Simulation summary

compound & symmetry & method & result \\
\hline
ScRhPtIn & I-4m2 & PBEsol & elastic constant C13 145.7 GPa; elastic constant C33 229.5 GPa; elastic constant C44 90.77 GPa; Drude plasma energy (mean over directions) 4.975 eV; Drude plasma energy (in the basal plane) 2.601 eV; Drude plasma energy (along c) 7.793 eV \\
tetragonal Ba2IrH5 & I4mm & SOGGA & elastic constant C13 25.70 GPa; elastic constant C33 73.81 GPa; elastic constant C44 15.38 GPa; Poisson's ratio (Hill average) 0.299; longitudinal speed of sound in a polycrystal 3.180 km/s; transverse speed of sound in a polycrystal 1.703 km/s \\
Hf2SnSSe5 & P3m1 & rVV10 & elastic constant C13 12.14 GPa; elastic constant C33 39.38 GPa; elastic constant C44 8.53 GPa; Poisson's ratio (Hill average) 0.257 \\
tetragonal ScAl2Si & I4/mmm & HSE06 & elastic constant C13 31.62 GPa; elastic constant C33 180.6 GPa; elastic constant C44 81.35 GPa; Poisson's ratio (Hill average) 0.189; longitudinal speed of sound in a polycrystal 7.886 km/s; transverse speed of sound in a polycrystal 4.883 km/s \\
hexagonal CaCdOS & P6_3mc & PBEsol & elastic constant C13 49.65 GPa; elastic constant C33 108.2 GPa; elastic constant C44 27.98 GPa; Poisson's ratio (Hill average) 0.317; longitudinal speed of sound in a polycrystal 5.019 km/s; transverse speed of sound in a polycrystal 2.600 km/s \\
tetragonal VPd2Pt & P4/mmm & HSE06 & elastic constant C13 136.3 GPa; elastic constant C33 279.7 GPa; elastic constant C44 115.8 GPa; largest spin moment on one atom 1.719 μB; Poisson's ratio (Hill average) 0.291; longitudinal speed of sound in a polycrystal 4.786 km/s \\
tetragonal WCo2Ni & I4/mmm & PBEsol & elastic constant C13 238.8 GPa; elastic constant C33 417.2 GPa; elastic constant C44 177.0 GPa; Poisson's ratio (Hill average) 0.301; longitudinal speed of sound in a polycrystal 6.010 km/s; transverse speed of sound in a polycrystal 3.206 km/s \\
tetragonal TaPt2 & I4/mmm & PBEsol & elastic constant C13 191.7 GPa; elastic constant C33 497.9 GPa; elastic constant C44 104.1 GPa; Poisson's ratio (Hill average) 0.376 \\
CsKBrI & R3m & PBEsol & elastic constant C13 10.03 GPa; elastic constant C33 17.53 GPa; elastic constant C44 9.73 GPa; Poisson's ratio (Hill average) 0.293; longitudinal speed of sound in a polycrystal 2.372 km/s; transverse speed of sound in a polycrystal 1.283 km/s \\